Calculated properties

Dy3CuSiSe7 [P63, No. 173] was studied in r2SCAN, where its electron DOS mass mde equals 1.1 m0, its effective conduction band density of states (300 K) equals 2.9e+19 cm⁻³, its energy separation to the next conduction band equals 0.44 eV, its hole effective mass mp* equals 1.0 m0, its m*_DOS,h equals 1.8 m0 and its VB effective density of states at room temperature equals 6.2e+19 cm⁻³.